Calculated properties

Formula & Case & Theory & Remark & Conduction band minimum below the vacuum level [eV] \\
\hline
tungsten disulfide (WS$_{2}$) & two-dimensional (2D) nanosheet, in-plane uniaxial ε = +1%, ⊥ shortest lattice translation & r2SCAN & - & 4.10 \\
Bi$_{3}$SbSe$_{6}$ & two-dimensional (2D) nanosheet & PW91 & doubtful & 4.98 \\
GeSb$_{2}$SeTe$_{3}$ & two-dimensional (2D) nanosheet, in-plane uniaxial ε = +2.4%, ⊥ shortest lattice translation & PBE & doubtful & 5.36 \\
TiPtSe$_{2}$Te$_{2}$ & two-dimensional (2D) nanosheet, ε$_{xx}$ = +4%, other strain components zero, x ∥ shortest lattice vector & r2SCAN & doubtful & 4.51 \\